DFT results

* AgCu₇ [P6̄m2, no. 187], at 12 GPa: GGA-PBEsol volume 12.3 Å³ per atom
* TaNbCo₃Cu [R3m, no. 160]: HSEsol (remark: doubtful: a missing or small moment may come from starting with too little spin, or none) volume 12.3 Å³ per atom
* W₃Ti₂Si₂C₇ [R3m, no. 160], -1% uniaxial strain along [0001]: r²SCAN volume 12.2 Å³ per atom
* K₂LiMoO₃F₃ [R3, no. 146]: PET-OMat-S (machine-learned potential) volume 15.9 Å³ per atom